- Mn4Fe3Ni (Fmm2, orthorhombic): r²SCAN formation enthalpy 0.50 eV per atom
- Na2MgZrTe4 (P2/m): LDA formation enthalpy -0.90 eV per atom
- MgBePH (P3m1, trigonal): r²SCAN formation enthalpy -0.39 eV per atom
- Be3Hg5S6Se2 (P3m1, trigonal): SG4 formation enthalpy -0.30 eV per atom
- In2BiSbSe4 (P2/m, monoclinic): PET-OMAD-S (machine-learned potential) formation enthalpy -0.34 eV per atom
- Cd5MgS4Se2 (Pmm2, orthorhombic): SCAN (remark: doubtful: it includes the strain energy of another functional's geometry) formation enthalpy -0.90 eV per atom
- Ag4Cd2Si2SeS7 (Pm, monoclinic): PET-OMat-S (machine-learned potential) formation enthalpy -0.45 eV per atom
- Ag2TlGaSSe3 (P1, triclinic): PET-OMAD-S (machine-learned potential) formation enthalpy -0.29 eV per atom
- HfZr2Ga3Al6 (Fmmm): MACE-MPA-0 (machine-learned potential) formation enthalpy -0.46 eV per atom
- VTa4MoC6 (P-3m1, trigonal): MS-PBEl formation enthalpy -0.40 eV per atom
- LaPd2Cd (R-3m, rhombohedral): PET-OMat-S (machine-learned potential) formation enthalpy -0.69 eV per atom
- Li2GeSe3 (Imm2, orthorhombic): HSE06 formation enthalpy -0.87 eV per atom
- InTeS (Cmcm, orthorhombic): PET-OMAD-S (machine-learned potential) formation enthalpy -0.36 eV per atom
- NbTiVSi6 (Fmm2): GGA-PBEsol formation enthalpy -0.50 eV per atom
- InGa2Sb3 (Imm2, orthorhombic): AM05 formation enthalpy -0.11 eV per atom
- GeMo2SiSb2 (P-4m2): r2SCAN+D3(BJ) formation enthalpy -0.06 eV per atom
- Y3InO6 (R3): GGA-PBEsol formation enthalpy -3.09 eV per atom
- Zr2CO (R-3m): MS0 formation enthalpy -1.89 eV per atom
- Hg3BeSe2Te2 (R3m): GGA-PBEsol formation enthalpy -0.15 eV per atom
- KAuC2 (P4/mmm, tetragonal): PET-OMat-S (machine-learned potential) formation enthalpy 0.10 eV per atom
- BaCu2GaS4 (I-42m): optB88-vdW (remark: doubtful: it includes the strain energy of another functional's geometry) formation enthalpy -1.01 eV per atom
- GaS (Fmm2, orthorhombic): r2SCAN+rVV10 formation enthalpy -0.83 eV per atom [expt.: GaS (hexagonal, P63/mmc): formation enthalpy = -209.2 kJ/mol (298 K)]
- InGa4Sb2P3 (Cm, monoclinic): r²SCAN formation enthalpy -0.33 eV per atom
- AgLa2Zn3Al4 (P-4m2, tetragonal): GGA-PBEsol formation enthalpy -0.42 eV per atom
- Y2LaInO (P4/mmm, tetragonal): mBEEF formation enthalpy -1.54 eV per atom
- LuTaN2O (Ima2): GGA-PBEsol formation enthalpy -2.00 eV per atom
- Al4PN2Sb (P-4m2, tetragonal): r2SCAN-L formation enthalpy -0.62 eV per atom
- YAgS2 (P2/m, monoclinic): rMS-RPBEl formation enthalpy -1.31 eV per atom
- Zr2ZnGe (P4/mmm, tetragonal): HSE06 (remark: doubtful: it includes the strain energy of another functional's geometry) formation enthalpy -0.38 eV per atom
- SrNi2As2 (P-3m1, trigonal): HSE06 formation enthalpy -0.58 eV per atom
- RuNiCu (P4mm): HSE06 (remark: doubtful: it relaxed to a cell whose proportions differ from the given one's by over 8%) formation enthalpy 0.18 eV per atom
- TlCdFBr2 (P21/m): SevenNet-0 (machine-learned potential) (remark: doubtful: it includes the strain energy of another functional's geometry) formation enthalpy -1.31 eV per atom